According to r²SCAN, Li₄Sr₃Ge₂N₆ (space group C2/m, no. 12) has an absolute value of the nuclear quadrupole coupling constant of germanium of 48.2 MHz and a highest Ge NQR frequency of 7.43 MHz.
According to r²SCAN, stannite Cu₂BeSnS₄ has an absolute value of the nuclear quadrupole coupling constant of sulfur of 19.8 MHz and a highest S NQR frequency of 10.1 MHz.
At the r²SCAN level, the Eu-Cu-Ga compound EuCuGa₂ (space group Cmcm, no. 63) shows an absolute value of the nuclear quadrupole coupling constant of copper of 8.59 MHz, a highest Cu NQR frequency of 4.56 MHz, a V_zz(Ga) of 5.31 ×10²¹ V/m², a gallium electric field gradient (EFG) asymmetry parameter of 0.47, an absolute value of the nuclear quadrupole coupling constant of gallium of 21.9 MHz and a highest Ga NQR frequency of 11.4 MHz.
At the r2SCAN+rVV10 level, strontium palladium indium antimonide (Sr₂Pd₃InSb₄) (space group P4̄m2, no. 115) shows an absolute value of the nuclear quadrupole coupling constant of indium of 96.1 MHz and a highest In NQR frequency of 16.0 MHz.
At the r2SCAN+rVV10 level, CsSbH₂Cl₈ (space group P1̄, no. 2) shows an absolute value of the nuclear quadrupole coupling constant of antimony of 39.5 MHz, a highest Sb NQR frequency of 10.5 MHz, a V_zz(H) of 2.26 ×10²¹ V/m², a hydrogen electric field gradient (EFG) asymmetry parameter of 0.01, an absolute value of the nuclear quadrupole coupling constant of hydrogen of 0.156 MHz and a highest H NQR frequency of 0.117 MHz.
At the r²SCAN level, Zr2NiPd (space group Amm2) shows an absolute value of the nuclear quadrupole coupling constant of palladium of 176 MHz and a highest Pd NQR frequency of 51.4 MHz.
At the r2SCAN+rVV10 level, NiH₆I₂ (space group C2/m, no. 12) shows an absolute value of the nuclear quadrupole coupling constant of iodine of 849 MHz and a highest I NQR frequency of 254 MHz.
At the r²SCAN level, Sr2CuReN4 (space group P21/m) shows an absolute value of the nuclear quadrupole coupling constant of rhenium of 199 MHz and a highest Re NQR frequency of 55.9 MHz.
At the r²SCAN level, the Y-Mg-In compound Y₈Mg₂In (space group C2/m, no. 12) shows an absolute value of the nuclear quadrupole coupling constant of indium of 71.9 MHz and a highest In NQR frequency of 11.9 MHz.
At the r²SCAN level, strontium nickel platinum germanide (Sr₂NiPt₄Ge₃) (space group P4̄m2, no. 115) shows an absolute value of the nuclear quadrupole coupling constant of nickel of 7.37 MHz and a highest Ni NQR frequency of 4.01 MHz.
At the r2SCAN+rVV10 level, tantalum palladium telluride (TaPdTe₅) (space group Cmcm, no. 63) shows an absolute value of the nuclear quadrupole coupling constant of tantalum of 602 MHz and a highest Ta NQR frequency of 126 MHz.
At the r²SCAN level, the Mg-Pd-Zn-Ga compound MgPdZnGa₂ (space group P2₁/m, no. 11) shows an absolute value of the nuclear quadrupole coupling constant of palladium of 36.2 MHz, a highest Pd NQR frequency of 10.9 MHz, a V_zz(Zn) of -1.15 ×10²¹ V/m², a zinc electric field gradient (EFG) asymmetry parameter of 0.96, an absolute value of the nuclear quadrupole coupling constant of zinc of 3.38 MHz and a highest Zn NQR frequency of 0.901 MHz.
According to r²SCAN, magnesium scandium titanium sulfide (Mg₂ScTi₃S₈) (space group R3̄m, no. 166) has an absolute value of the nuclear quadrupole coupling constant of scandium of 2.33 MHz, a highest Sc NQR frequency of 0.500 MHz, a V_zz(Ti) of 5.02 ×10²¹ V/m², a titanium electric field gradient (EFG) asymmetry parameter of 0.61, an absolute value of the nuclear quadrupole coupling constant of titanium of 30.0 MHz and a highest Ti NQR frequency of 6.18 MHz.
At the r²SCAN level, lithium lutetium osmium oxide (LiLu₂OsO₆) (space group P2₁/c, no. 14) shows an absolute value of the nuclear quadrupole coupling constant of lutetium of 1808 MHz and a highest Lu NQR frequency of 360 MHz.
According to r²SCAN, Cs2KPdF6 (space group I4/mmm) has an absolute value of the nuclear quadrupole coupling constant of potassium of 1.65 MHz and a highest K NQR frequency of 0.825 MHz.
At the r²SCAN level, hafnium chromium antimonide (Hf₅CrSb₂) (space group I4/mcm, no. 140) shows an absolute value of the nuclear quadrupole coupling constant of antimony of 188 MHz and a highest Sb NQR frequency of 51.4 MHz.
According to r2SCAN+U, 2H-barium cobaltate (space group P6₃/mmc, no. 194) has an absolute value of the nuclear quadrupole coupling constant of cobalt of 129 MHz, a highest Co NQR frequency of 24.9 MHz, a V_zz(O) of -12.6 ×10²¹ V/m², an oxygen electric field gradient (EFG) asymmetry parameter of 0.21, an absolute value of the nuclear quadrupole coupling constant of oxygen of 7.79 MHz and a highest O NQR frequency of 2.32 MHz.
According to r²SCAN, yttrium cobalt aluminum germanide (Y₂CoAl₄Ge₂) (space group I4/mmm, no. 139) has an absolute value of the nuclear quadrupole coupling constant of germanium of 9.42 MHz and a highest Ge NQR frequency of 1.57 MHz.
At the r²SCAN level, LaN2 (space group C2/c) shows an absolute value of the nuclear quadrupole coupling constant of nitrogen of 0.921 MHz and a highest N NQR frequency of 0.879 MHz.
According to r2SCAN+rVV10, Cs3Sc2ThTe6 (space group C2/m) has an absolute value of the nuclear quadrupole coupling constant of thorium of 293 MHz and a highest Th NQR frequency of 86.7 MHz.
At the r2SCAN+rVV10 level, Ca₄AsTe₂Br (space group P2/m, no. 10) shows an absolute value of the nuclear quadrupole coupling constant of bromine of 30.1 MHz and a highest Br NQR frequency of 15.9 MHz.
At the r²SCAN level, V₄ZnGeN₂ (space group P6̄m2, no. 187) shows an absolute value of the nuclear quadrupole coupling constant of germanium of 88.1 MHz, a highest Ge NQR frequency of 14.7 MHz and a V_zz(N) of 0.03 ×10²¹ V/m².
At the r2SCAN+U level, potassium gadolinium nickel oxide (KGdNiO₃) (space group Cmcm, no. 63) shows an absolute value of the nuclear quadrupole coupling constant of gadolinium of 648 MHz, a highest Gd NQR frequency of 343 MHz, a V_zz(Ni) of -14.3 ×10²¹ V/m², a nickel electric field gradient (EFG) asymmetry parameter of 0.33, an absolute value of the nuclear quadrupole coupling constant of nickel of 56.2 MHz and a highest Ni NQR frequency of 28.6 MHz.
According to r²SCAN, Rb2AlH2F3 (space group Cmmm) has an absolute value of the nuclear quadrupole coupling constant of aluminum of 14.9 MHz, a highest Al NQR frequency of 4.00 MHz, a V_zz(H) of 0.65 ×10²¹ V/m², a hydrogen electric field gradient (EFG) asymmetry parameter of 0.04, an absolute value of the nuclear quadrupole coupling constant of hydrogen of 0.045 MHz and a highest H NQR frequency of 0.034 MHz.